monoclinic WReS$_{4}$ in Cm by optB88-vdW → electronic density of states near the Fermi level (within about 0.2 eV) 0.485 states/eV per atom
LaPtGe in I41md by PBE → electronic density of states near the Fermi level (within about 0.2 eV) 0.628 states/eV per atom
CoNiGeSi in P21, (100) surface, 13.5 Å film by r²SCAN → electronic density of states near the Fermi level (within about 0.2 eV) 0.505 states/eV per atom
hexagonal La$_{2}$Sn in P6$_{3}$/mmc by optB88-vdW → electronic density of states near the Fermi level (within about 0.2 eV) 1.740 states/eV per atom
PtNiSi2 in Pmc21, (010) surface, 11.7 Å film by optB88-vdW → electronic density of states near the Fermi level (within about 0.2 eV) 0.494 states/eV per atom
orthorhombic TiIrO$_{4}$ in Cmmm by LDA → electronic density of states near the Fermi level (within about 0.2 eV) 0.355 states/eV per atom, G$_{Hill}$ 100.9 GPa, E$_{VRH}$ 270.4 GPa
(001) rock-salt hafnium carbide surface in Fm$\bar{3}$m, film 11.5 angstroms in thickness by vdW-DF2 → electronic density of states near the Fermi level (within about 0.2 eV) 0.148 states/eV per atom
hexagonal PtAu in P$\bar{6}$m2 by PBEsol (remark: doubtful) → electronic density of states near the Fermi level (within about 0.2 eV) 0.508 states/eV per atom